DFT results

* nitrogen vacancy with an added hydrogen atom near the interface of Si3N4 deposited on the polar faces of Al0.25Ga0.75N, interface 1, a-Si3N4 on the metal face of Al0.25Ga0.75N(0001), 1.2 Å into the Si3N4: HISS (remark: one site in one model; a metastable level in HSE06; the glass itself may hold the carrier; the passivant doesn't stay bonded at the defect; its depth differs with its charge; the same calculation in HSE06 missed its lab check) (+3/+2) charge transition level above the VBM of Al0.25Ga0.75N 0.83 eV